{"compound": "Sr2MnFeO6", "space_group": "Fm-3m", "method": "PBE", "remark": "doubtful", "electronic DOS in a window of about ±0.2 eV centered on the Fermi energy [states/eV per atom]": 0.243, "electron spin polarization in an energy window around EF [%]": 60.64}
{"compound": "MnFe3", "space_group": "P4/mmm", "system": "-1% biaxial strain in the (110) plane", "method": "RPBE", "electronic DOS in a window of about ±0.2 eV centered on the Fermi energy [states/eV per atom]": 1.087, "mean Fermi velocity ⟨vF⟩ [10⁵ m/s]": 2.705, "electron spin polarization in an energy window around EF [%]": 48.77, "maximum site-projected spin moment [μ_B]": 2.191, "strain energy per atom [meV per atom]": 1.567, "mean in-plane stress (negative in compression) [GPa]": -2.094}
{"compound": "YPd2Si2", "space_group": "I4/mmm", "method": "LDA+SOC", "electronic DOS in a window of about ±0.2 eV centered on the Fermi energy [states/eV per atom]": 0.499}
{"compound": "InCu2AuSn2", "space_group": "I4mm", "system": "on the lattice of AgCu2AuSn2", "method": "WC", "electronic DOS in a window of about ±0.2 eV centered on the Fermi energy [states/eV per atom]": 0.318}